Calculated properties

monoclinic CdZnSe₂(010) surface (Cm), 8.3 Å thick film by DFT (LDA) → ionization energy 5.96 eV
ε-InSe (P6̄m2), 2D slab, 2 layers thick by MACE-MPA-0+D3(BJ) (machine-learned potential) → energy of cleavage 0.28 J/m^2
monoclinic BaSrPt₂Sb₆ (C2), neutral Pt vacancy (VPt) (site 2 of 2), 30-site supercell, all Δμ = 0 relative to the elemental phases by DFT-r2SCAN (remark: doubtful: it includes the strain energy of another functional's geometry) → E_f 0.87 eV
trigonal NbW₂C₂N (P3m1), neutral C self-interstitial (Cᵢ), supercell of 24 atoms by DFT (LDA) → density of states N(E) averaged over approximately EF ± 0.4 eV 0.227 states/eV per atom
monoclinic WP₂(100) surface (C2/m), 7.4 Å thick film by vdW-DF2 → workfunction 4.70 eV
TiGe2O6 (C2), (001) surface, 17.6 Å film by DFT-HSE06 → calculated lowest direct band-gap energy E_dir 5.691 eV
orthorhombic TiWTaC₃ (Imm2) by DFT-PBEsol → lattice parameter a 3.082 Å, b-axis length 4.356 Å, unit cell dimension c 9.247 Å
orthorhombic TaTi₃Si₄ (Pmmm), neutral N at an interstitial site (Nᵢ), supercell of 32 atoms by DFT-PBE → density of states N(E) averaged over approximately EF ± 0.4 eV 0.582 states/eV per atom
monoclinic MgPbZr₂S₆ (Pm), neutral Zr vacancy (VZr), 30-site supercell, all Δμ = 0 relative to the elemental phases by DFT-PBE (remark: doubtful: it includes the strain energy of another functional's geometry) → E_f 4.71 eV
GeSi5 (P3m1), (11-20) surface, 7.8 Å film, hydrogen-capped by HSE06@PBE → calculated lowest direct band-gap energy E_dir 1.852 eV
GaSb, thin (112̄0)-oriented layer, thickness t ≈ 8 Å by DFT-HSE06 → CBM depth below vacuum 3.65 eV
D03 Fe₃Al, Cd substituting for Al (CdAl), 1 out of 8 by DFT-PBE → substitutional energy 2.46 eV
monoclinic LiSbSe₂ (P2₁/m) by PET-OMat-S (machine-learned potential) (remark: doubtful) → average volume per atom 24.2 Å³/atom
orthorhombic Ga₂NAs (Pmn2₁) by r²SCAN+rVV10 → density of states N(E) averaged over approximately EF ± 0.2 eV 0.023 states/eV per atom
HfTiC (R3m), (11-20) surface, 4.8 Å film by DFT-PBEsol → γ_surf 3.00 J/m^2
Ni, (0001) film, about 8 Å thick, with Cu for the outermost Ni by WC → magnetic moment 0.27 μ_B/atom
monoclinic WReS₃Te (P2₁/m), 2D slab, thickness 1 layer by DFT-r2SCAN → density of states N(E) averaged over approximately EF ± 0.2 eV 0.422 states/eV per atom
rhombohedral InGaN₂(112̄0) surface (R3m), 5.1 Å thick film by DFT-PBE → ionization energy 5.11 eV
rhombohedral Be₂Co₄GaGe(112̄0) surface (R3̄m), 3.8 Å thick film by PET-OMat-S (machine-learned potential) → γ_surf 1.92 J/m^2
tetragonal LaYV₂O₈(100) surface (I4̄m2), 3.6 Å thick film by DFT-PBE → CBM depth below vacuum 3.53 eV
tetragonal Mg₃ZnO₄(110) surface (P4/mmm), 10.6 Å thick film by DFT-PBEsol → ionization energy 4.81 eV
monoclinic Co₂PtNiSi₄ (Pm) by DFT-PBE → density of states N(E) averaged over approximately EF ± 0.4 eV 0.290 states/eV per atom
clinopyroxene CaFeSi₂O₆, N substituting for O (NO) (site 1 of 3), x_N = 8.33% by DFT-PBEsol → total magnetic moment per cell 9.001 Bohr magnetons, largest single-site spin moment (m_max) 3.801 Bohr magnetons
monoclinic Mo₃Se₅Te (Cm), 2D slab, 2 layers thick by HSE06@PBE (remark: doubtful) → ionization energy 4.93 eV
RuRhGa2 (Fm-3m) by WC → density of states N(E) averaged over approximately EF ± 0.2 eV 0.283 states/eV per atom, mean Fermi speed 7.742 10⁵ m/s
Sn2Ge3Se2Te3 (Cm) by DFT-PBEsol → average volume per atom 26.6 Å³/atom
rhombohedral Al₂AsSb (R3m), neutral As-on-Sb antisite (AsSb), 28-site supercell, all Δμ = 0 relative to the elemental phases by DFT-PBE → E_f -0.73 eV
hexagonal Nb₂CO (P6̄2m) by MACE-MPA-0 (machine-learned potential) → E_form -0.99 eV/atom
rutile HfO₂(001) surface, 6.4 Å thick film by HSE06@PBE → CBM depth below vacuum 1.90 eV [observed: HfO2 (phase not stated): electron affinity = 2.7 eV]
cubic AlIn₃P₄ (P4̄3m), Ge substituting for Al (GeAl), 1 out of 4 by DFT-r2SCAN → lattice parameter a 5.810 Å, mean distance between the dopant and its 4 nearest neighbours 2.454 Å, lattice volume change on a per-atom basis 0.869 %
fluorite-type Al₂Cu (Fm3̄m), Ge substituting for Al (GeAl), x_Ge = 6.25% by DFT (LDA) → density of states N(E) averaged over approximately EF ± 0.4 eV 0.271 states/eV per atom
trigonal HfTaSe₄ (P3̄m1), S substituting for Se (SSe) (next to 3 Hf), 1 out of 16 by rev-vdW-DF2 → density of states N(E) averaged over approximately EF ± 0.4 eV 0.353 states/eV per atom